HSE06 run on BN [F-43m], S on N's site next to a vacancy of N, charge +1, spin 1/2, about Cs symmetry, nucleus: B with 3 N at 1.50 to 1.55 Å, with the most spin, mean of 2 alike (remark: a lower, rearranged state exists) finished: quadrupole coupling eQVzz/h of ¹¹B = 1.77 MHz, field-gradient asymmetry η = 0.27, net spin on the atom (in its Voronoi cell) = 0.248 electrons, net s spin on the atom (in its PAW sphere) = 0.024 electrons, net p spin on the atom (in its PAW sphere) = 0.123 electrons